DFT results

compound & symmetry & case & functional & remark & result \\
\hline
cubic strontium titanate (100) covered by tetragonal lanthanum oxyfluoride (100), lattice match 2 & - & - & r²SCAN+rVV10 & - & separation work 2.04 J m⁻²; minimum interfacial distance 1.85 Å; interface dipole Δ -1.41 eV \\
tetragonal ditantalum boride (001) on zinc-blende beryllium telluride (110), lattice match 2 & - & - & r²SCAN+rVV10 with HSE06 band edges & this method failed a lab check: a barrier's change between two metals on one substrate & Schottky barrier to the conduction band 1.25 eV; Schottky barrier to the valence band 1.13 eV \\
trigonal silica(10-10) covered by tetragonal Ba$_{2}$ZrO$_{4}$(110) & - & - & r²SCAN+rVV10 & - & minimum interfacial distance 1.62 Å \\
Ru2Si on GaP(001) & - & - & DFT (r2SCAN) & - & interface energy per unit area 0.684 J m⁻² \\
delafossite PtCoO$_{2}$(11-20) on trirutile zinc antimonate (100) & - & - & r²SCAN+rVV10 with HSE06 band edges & this method failed a lab check: a barrier's change between two metals on one substrate & Schottky barrier to the conduction band 0.321 eV; Schottky barrier to the valence band 2.49 eV \\
monoclinic PbTi$_{3}$O$_{7}$(001) with a cubic barium fluoride (111) overlayer & - & - & r²SCAN+rVV10 with HSE06 band edges & - & VBO (BaF$_{2}$ − PbTi$_{3}$O$_{7}$) -2.51 eV; CBO (BaF$_{2}$ − PbTi$_{3}$O$_{7}$) 3.04 eV \\
BeKAs & P6$_{3}$/mmc & start: r²SCAN & GW (G0W0@r²SCAN) & - & calculated E$_{g}$ 2.20 eV \\
junction between In$_{x}$Ga$_{1-x}$As (x = 0.75) and In$_{0.1875}$Al$_{0.8125}$As$_{0.5625}$Sb$_{0.4375}$, (001) orientation, at the in-plane lattice constant of InP & - & - & HSE06+SOC & - & CBO (In$_{0.1875}$Al$_{0.8125}$As$_{0.5625}$Sb$_{0.4375}$ − In$_{0.75}$Ga$_{0.25}$As) 1.08 eV; VBO (In$_{0.75}$Ga$_{0.25}$As − In$_{0.1875}$Al$_{0.8125}$As$_{0.5625}$Sb$_{0.4375}$) 0.0198 eV; calculated energy gap of In$_{0.75}$Ga$_{0.25}$As 0.448 eV; calculated energy gap of In$_{0.1875}$Al$_{0.8125}$As$_{0.5625}$Sb$_{0.4375}$ 1.55 eV \\
monoclinic yttrium disilicate (110) covered by bcc potassium(110) & - & - & r²SCAN+rVV10 & - & minimum interfacial distance 2.67 Å; interface dipole Δ 0.113 eV \\
C2/c Bi2Se3O10(100) on P42/nmc HfO2(100) & - & - & r²SCAN+rVV10 & - & separation work 0.986 J m⁻²; minimum interfacial distance 1.79 Å; interface dipole Δ 1.97 eV \\
junction between In$_{0.1875}$Ga$_{0.8125}$As$_{0.6875}$Sb$_{0.3125}$ and Al$_{0.75}$Ga$_{0.25}$As$_{0.375}$Sb$_{0.625}$, (001) orientation, at the in-plane lattice constant of InP & - & - & HSE06+SOC & - & CBO (Al$_{0.75}$Ga$_{0.25}$As$_{0.375}$Sb$_{0.625}$ − In$_{0.1875}$Ga$_{0.8125}$As$_{0.6875}$Sb$_{0.3125}$) 0.739 eV; VBO (In$_{0.1875}$Ga$_{0.8125}$As$_{0.6875}$Sb$_{0.3125}$ − Al$_{0.75}$Ga$_{0.25}$As$_{0.375}$Sb$_{0.625}$) 0.102 eV; calculated energy gap of In$_{0.1875}$Ga$_{0.8125}$As$_{0.6875}$Sb$_{0.3125}$ 0.569 eV; calculated energy gap of Al$_{0.75}$Ga$_{0.25}$As$_{0.375}$Sb$_{0.625}$ 1.41 eV \\
orthorhombic zinc silicon nitride (100) covered by hexagonal zinc(0001) & - & - & r²SCAN+rVV10 & - & minimum interfacial distance 1.99 Å; interface dipole Δ -0.328 eV \\
tetragonal hafnium oxide (001) with a rhombohedral CaSnF$_{6}$(11-20) overlayer & - & - & r²SCAN+rVV10 with HSE06 band edges & - & VBO (CaSnF$_{6}$ − HfO$_{2}$) -2.58 eV; CBO (CaSnF$_{6}$ − HfO$_{2}$) -0.915 eV \\
cerium(001) on top of Sr-terminated orthorhombic perovskite-structured strontium zirconate (101) & - & - & r²SCAN+rVV10 & - & equilibrium interface separation d$_{eq}$ 2.72 Å \\
Os$_{2}$TaMg & Fm-3m & - & DFT (r2SCAN) & - & crystallographic density D$_{x}$ 15.89 g/cm3; energy relative to the most stable decomposition products 82 meV/atom; atomization energy per atom 6.71 eV/atom; DOS at E$_{F}$ 0.75 per eV per atom \\
rhombohedral bismuth selenide (0001) covered by cubic gallium antimonide (111)A & - & - & r²SCAN+rVV10 & - & separation work 0.495 J m⁻²; minimum interfacial distance 2.62 Å; interface dipole Δ -0.679 eV \\
GaN/In0.125Al0.1875Ga0.6875N on GaN(10−10) & - & - & HSE06+SOC & - & CBO (In$_{0.125}$Al$_{0.1875}$Ga$_{0.6875}$N − GaN) -0.127 eV; calculated energy gap of GaN 3.22 eV; calculated energy gap of In$_{0.125}$Al$_{0.1875}$Ga$_{0.6875}$N 3.02 eV \\
Ca2Pb2ZrTi3O12 & P4 & - & G0W0@r²SCAN (with r²SCAN's spin-orbit coupling added) & - & minimum vertical band gap from one-shot GW with spin-orbit coupling 3.89 eV; lowest direct bandgap relative to the fundamental bandgap (one-shot GW with spin-orbit interaction) 0.30 eV \\
junction between In$_{0.25}$Ga$_{0.75}$As$_{0.75}$Sb$_{0.25}$ and In$_{0.25}$Al$_{0.625}$Ga$_{0.125}$As$_{0.375}$Sb$_{0.625}$, (001) orientation, at the in-plane lattice constant of InP & - & - & HSE06+SOC & - & CBO (In$_{0.25}$Al$_{0.625}$Ga$_{0.125}$As$_{0.375}$Sb$_{0.625}$ − In$_{0.25}$Ga$_{0.75}$As$_{0.75}$Sb$_{0.25}$) 0.804 eV; VBO (In$_{0.25}$Ga$_{0.75}$As$_{0.75}$Sb$_{0.25}$ − In$_{0.25}$Al$_{0.625}$Ga$_{0.125}$As$_{0.375}$Sb$_{0.625}$) -0.0905 eV; calculated energy gap of In$_{0.25}$Ga$_{0.75}$As$_{0.75}$Sb$_{0.25}$ 0.534 eV; calculated energy gap of In$_{0.25}$Al$_{0.625}$Ga$_{0.125}$As$_{0.375}$Sb$_{0.625}$ 1.25 eV \\
Os$_{2}$Re$_{2}$MoTi$_{11}$B$_{16}$ & Pmm2 & - & DFT (r2SCAN) & - & modulus of elasticity in shear 221 GPa; Young modulus 521 GPa \\
Fm-3m AgCl(111) on P4/mmm K2PdCl4(100), fit 2 & - & - & r²SCAN+rVV10 & - & separation work 0.485 J m⁻²; minimum interfacial distance 2.69 Å; interface dipole Δ 3.26 eV \\
Fm-3m MgO(100) on Pnnm RuP2(101) & - & - & r²SCAN+rVV10 with HSE06 band edges & - & VBO (MgO − RuP$_{2}$) -2.21 eV; CBO (MgO − RuP$_{2}$) 3.44 eV \\
hexagonal aluminum nitride (11-20) covered by cubic AuZn(110) & - & - & r²SCAN+rVV10 & this method failed a lab check: work of separation & separation work 2.03 J m⁻² \\
PtSeTe on PtSSe & - & - & HSE06 with r²SCAN's spin-orbit shift & - & calculated energy gap of PtSSe 2.11 eV; calculated energy gap of PtSeTe 1.13 eV \\